Simulation summary

elementary step Ru(cyclo[CH₂CHCHCHCHCH])(CO)₃* → Ru(CO)₃* + cyclo[CH₂CHCHCHCHCH]* over RuAl(100) with Al termination | rev-vdW-DF2 (remark: this method puts whole depositions too far uphill) | reaction energy (each species adsorbed separately) -1.98 eV
*C₂H₅ → *CH₃CH + *H over W(110) | rev-vdW-DF2 (remark: not checked against measurements) | reaction energy (each species adsorbed separately) -0.49 eV
the reaction Al(C2H5)2* → Al(C2H5)* + C2H5* on Al-terminated Al3Ta(110) | rev-vdW-DF2 (remark: this method puts whole depositions too far uphill) | reaction energy (each species adsorbed separately) 0.23 eV
Si(100)-(2×1), with one Br on each dimer atom, etch step (*Si)2SiBr2 → the surface without it + SiBr2(g) (SiBr2 leaving; once the site has reacted with 1 HBr), 1.18 nm² cell | HSE06-D3(BJ)//r2SCAN+rVV10 with a ωB97M-V cluster correction (remark: r2SCAN+rVV10 missed its lab check on desorption; includes the strain of a crowded layer) | reaction energy (to the separated products) 2.53 eV | desorption energy of the gaseous product 0.69 eV
the reaction cyclo[C(CH2CH3)CHCH(O)CHCH]* → (EtCp)* + O* on Ru(10-11) | rev-vdW-DF2 (remark: not checked against measurements) | reaction energy (each species adsorbed separately) -1.22 eV
splitting of CH₂CH* into CH₂* and CH* on the (010) face of NiSi terminated by nickel and silicon (b the shortest axis, c the longest) | RPBE//rev-vdW-DF2 (remark: not checked against measurements) | reaction energy (each species adsorbed separately) -0.27 eV
hydroxylated monoclinic-phase HfO₂ (1̄11), OH site density 2.3 per nm² terminal plus 2.3 per nm² bridging, reaction O-H* + SiCl4 → O-SiCl3* + HCl (first ligand exchange), periodic surface cell, 1.31 nm² | ωB97M-V//r2SCAN+rVV10 (remark: not checked against measurements) | reaction energy (from the separated reactants to the separated products) -1.38 eV | reaction energy (from the separated reactants to the adsorbed products, before desorption) -1.65 eV | desorption energy of the gaseous product 0.26 eV
cyclo[C(CH₂CH₃)(SiI₂)CHCHCHCH]* to cyclo[C(CH₂CH₃)(SiI)CHCHCHCH]* + I* over Ni-terminated δ-Ni₂Si(100) (axes b < a < c) | r2SCAN+rVV10//rev-vdW-DF2 (remark: not checked against measurements) | reaction energy (each species adsorbed separately) -0.74 eV
cleavage of chlorine from surface-bound SiClCH₂CHCH₂, with SiCH₂CHCH₂ and Cl both staying adsorbed, on CoSi₂(111) terminated by silicon | RPBE//rev-vdW-DF2 (remark: not checked against measurements) | reaction energy (each species adsorbed separately) -0.17 eV
loss of one H atom from adsorbed CHC to the Al/Rh-terminated RhAl(110) surface, leaving C2* and H* | optB88-vdW//rev-vdW-DF2 (remark: not checked against measurements) | reaction energy (each species adsorbed separately) 0.21 eV
formation of CH₂NH* and H* from CH₃NH* on the Mo/N-terminated β-Mo₂N(001) slab | optB88-vdW//rev-vdW-DF2 (remark: not checked against measurements) | reaction energy (each species adsorbed separately) -0.28 eV
*SiOH → *OH + *Si over Mo(110) | RPBE//rev-vdW-DF2 (remark: not checked against measurements) | reaction energy (each species adsorbed separately) 0.06 eV
decomposition of CH₃O* into HCHO* and H* over Si/Ti-terminated TiSi₂(131) in the C54 phase (lattice constants ordered a < b < c) | optB88-vdW//rev-vdW-DF2 (remark: not checked against measurements) | reaction energy (each species adsorbed separately) 0.47 eV
elementary step *AlCl → *Al + *Cl on Ni(111) | r2SCAN+rVV10//rev-vdW-DF2 (remark: this method puts whole depositions too far uphill) | reaction energy (each species adsorbed separately) 0.47 eV
a-WO₃ with 4.1 OH/nm² (W native oxide model), reaction MoO2Cl2 → MoO2Cl* + Cl*, simulation cell cross-section 1.46 nm² | rev-vdW-DF2//r2SCAN+rVV10 (remark: not checked against measurements; one patch of a glass that a learned potential made) | reaction energy (from the separated reactants to the adsorbed products) -0.40 eV
cyclo[CH(SiH₃)CHCHCHCH]* → C5H5* + SiH₃* on the Si-terminated IrSi(011) surface (b < a < c) | r2SCAN+rVV10//rev-vdW-DF2 (remark: not checked against measurements) | reaction energy (each species adsorbed separately) -1.00 eV
the reaction CH3CHC* → CH2CHC* + H* on Si-terminated ZrSi2(021) (axes c < a < b) | rev-vdW-DF2 (remark: not checked against measurements) | reaction energy (each species adsorbed separately) -0.34 eV
HCN* → CH* + N* on Si-terminated tetragonal MoSi₂(112) with 16.9 preadsorbed Si atoms/nm², cell cross-section 1.24 nm^2 | RPBE//rev-vdW-DF2 (remark: not checked against measurements; the surface itself rearranges; the layer rearranges into a lower form than its reference; the layer has a lower arrangement that the search missed) | reaction energy (each species adsorbed separately) -0.16 eV
Cu₂O(100) with bridging OH at an areal density of 5.6/nm², standing in for copper's native oxide, reaction O-H* + Si(nPr)(OMe)3 → O-Si(nPr)(OMe)2* + MeOH (Si(nPr)(OMe)3 = trimethoxy(propyl)silane), simulation cell cross-section 1.43 nm² | HSE06-D3(BJ)//r2SCAN+rVV10 (remark: not checked against measurements) | reaction energy (from the separated reactants to the adsorbed products) -1.47 eV | reaction energy (from the separated reactants to the separated products) -0.94 eV | desorption energy of the gaseous product 0.54 eV
the reaction CHCHC* → CHC* + CH* on Si-terminated TaSi2(10-12) | RPBE//rev-vdW-DF2 (remark: not checked against measurements; the surface itself rearranges) | reaction energy (each species adsorbed separately) 0.28 eV
bare TiN(100), reaction RuCp2 → C10H9Ru* + H* (by C-H scission, on the surface's metal atoms; RuCp2 = bis(cyclopentadienyl)ruthenium) at a full inhibitor layer of 3-hexyne (bound by hexyne → C6H9* + ½ H2; 2.8 per nm²), 1.78 nm² cell | r2SCAN+rVV10 (remark: not checked against measurements) | reaction energy (from the separated reactants to the adsorbed products) 1.48 eV
clean (111) surface of platinum, reaction BuPO3H2 → C4H10O3P* + H* (by C-H scission; BuPO3H2 = butylphosphonic acid), simulation cell cross-section 1.07 nm² | rev-vdW-DF2//r2SCAN+rVV10 (remark: not checked against measurements; its electronic state is in doubt) | reaction energy (from the separated reactants to the adsorbed products) -1.13 eV
Nb(110) with 3.3×10¹⁴ Cl/cm² on its terrace, etch step *NbO + *Cl → NbOCl(g) (the Nb is an adatom, and takes Cl from the terrace), 1.23 nm^2 surface supercell | r2SCAN+rVV10 (remark: not checked against measurements; the open-shell product is less sure) | reaction energy (to the separated products) 5.81 eV | desorption energy of the gaseous product 5.53 eV | desorption energy of the gaseous product (from its lowest adsorbed form found) 5.91 eV
reaction Al(CH3)(Cp)* → Al(CH3)* + (Cp)* on Al/Sc-terminated Al3Sc(111) | rev-vdW-DF2 (remark: this method puts whole depositions too far uphill) | reaction energy (each species adsorbed separately) -0.92 eV